PtOTe (space group P3m1, no. 156)
functional: WC
remark: doubtful
electronic density of states near the Fermi level (within about 0.2 eV): 0.094 states/eV per atom

Ge$_2$CO$_6$ (space group C222, no. 21)
functional: AM05
atomic volume: 13.2 Å³ per atom

Pd$_3$Ag$_2$Cu$_7$ (space group P$\bar{4}$m2, no. 115)
functional: PET-OMat-S (machine-learned potential)
atomic volume: 13.7 Å³ per atom

ordered HgS$_{0.5}$Se$_{0.5}$ (space group R$\bar{3}$m, no. 166)
functional: LDA
C$_{13}$: 68.18 GPa
C$_{33}$: 113.2 GPa
C$_{44}$: 29.23 GPa
Voigt-Reuss-Hill Poisson ratio ν$_{VRH}$: 0.359
longitudinal sound speed in the polycrystalline material: 3.418 km s⁻¹
transverse wave speed c$_T$ in a polycrystalline solid: 1.603 km s⁻¹